Q: What does HSE06 give for oxygen vacancy near the SiO2/GaN(1-100) interface (2.3 Å into the amorphous SiO2 from interface 1, at a site bonded to 2 Si) (remark: one site in one model; a metastable level; this method missed its lab check)?
A: The ET,vert(+2→+1) − EV(GaN) is 3.53 eV, the reorganization energy in the final charge state, q = +2 → +1 is 1.63 eV, the ET,vert(+1→+2) − EV(GaN) is 0.39 eV, the reorganization energy in the final charge state, q = +1 → +2 is 1.51 eV and the ΔQ between the relaxed geometries of charge states +2 and +1 is 2.6 amu^½ Å.